Simulation summary

Formula, Space group, Theory, ΔH_mix relative to GaAl4P2As3 (Imm2) and GaAl4P2Sb3 (Imm2) [meV/atom]
GaAl4P2Sb2As, C2, MACE-MPA-0 (machine-learned potential), 13.81